| Formula | Symmetry | Case | Functional | DOS near EF (about ±0.2 eV) [states/eV per atom] |
|---|---|---|---|---|
| tetragonal Sc5PtAu4 | P4/mmm | (101)-oriented surface, slab thickness = 6.6 Å | hybrid DFT (HSE06) | 0.473 |